TiMnGa₂ (Cmmm, orthorhombic) / DFT-PBEsol / net magnetization 0.55 Bohr magnetons per atom
CoPt₃Ni₂Si₃ (I4̄m2, tetragonal) / DFT-PBEsol / net magnetization 0.02 Bohr magnetons per atom
Re₄S₃Se₂Te₃ (P3m1, trigonal) / PBE+D3(BJ) / net magnetization 0.07 Bohr magnetons per atom
Cu₃Co₃O₈ (R3̄m, rhombohedral) / DFT-PBEsol / net magnetization 0.25 Bohr magnetons per atom
Fe4Co2PtNi (C2/m), -2% biaxial strain in the (001) plane / DFT-PBE / net magnetization 1.84 Bohr magnetons per atom
Li₃NiB₃O₇ (P1̄, triclinic) / DFT-r2SCAN / net magnetization 0.14 Bohr magnetons per atom
orthorhombic LaVO₃, ε_biax = -0.5% in the (001) plane / DFT-PBEsol / net magnetization 0.40 Bohr magnetons per atom
K2CrMnF8 (P21/c) / PBE+U / net magnetization 0.58 Bohr magnetons per atom
MnFe5Sn2Ge2 (Cm) / DFT-PBE / net magnetization 1.10 Bohr magnetons per atom
CdCl2-type NiCl₂, ε_biax = -2% in the (0001) plane / DFT (LDA) / net magnetization 0.67 Bohr magnetons per atom
MgFeCr4O8 (Imm2), +1.5% uniaxial strain along [100] / DFT-PBEsol / net magnetization 0.29 Bohr magnetons per atom
K₂Ag₃FeO₄ (Ibam, orthorhombic) / PBE+U / net magnetization 0.00 Bohr magnetons per atom
Mg₄VN₄ (P4̄3m, cubic), ε_biax = -2.4% in the (001) plane / DFT-PBEsol / net magnetization 0.11 Bohr magnetons per atom
Mn₂FePd₃ (Cmmm, orthorhombic), +3.6% shear deformation between [100] and [001] / DFT (LDA) / net magnetization 1.77 Bohr magnetons per atom
Ba₂SrIrO₆ (Fm3̄m, cubic) / DFT-PBEsol (remark: not the ground state; doubtful) / net magnetization 0.00 Bohr magnetons per atom
CaMnFeP₂ (I4̄m2, tetragonal), constrained to the CaMnFeAs₂ lattice / LAK / net magnetization 1.04 Bohr magnetons per atom
Zr2VRu3Si3 (Amm2) / RPBE / net magnetization 0.16 Bohr magnetons per atom
MnCoPdCu (Pmm2, orthorhombic) / DFT-PBEsol / net magnetization 1.44 Bohr magnetons per atom
Rb₄Mn₃CuF₁₂ (Amm2, orthorhombic) / DFT-r2SCAN / net magnetization 0.20 Bohr magnetons per atom
Li₂MnO₃ (C2/m, monoclinic) / DFT-PBEsol (remark: not the ground state) / net magnetization 0.50 Bohr magnetons per atom
Bi₂RuFeO₆ (R3, rhombohedral) / RPBE (remark: not the ground state) / net magnetization 0.39 Bohr magnetons per atom
CuF₂, atomically thin sheet / BLYP / net magnetization 0.33 Bohr magnetons per atom
TiHf₂NbO₈ (Pmmm, orthorhombic), ε_biax = +2.4% in the (100) plane / SCAN (remark: doubtful: the run may have ended in a false, metastable or unconverged electronic or spin state) / net magnetization 0.02 Bohr magnetons per atom
V₂SSe₂ (P3̄m1, trigonal) / PBE+D3(BJ) / net magnetization 0.80 Bohr magnetons per atom